* hexagonal Zr2Hf3Ge3 in P63/mcm, hexagonal, substitutional Ga on the Ge site (Ga_Ge), 1-in-12 replacement: r2SCAN energy of substitution 0.50 eV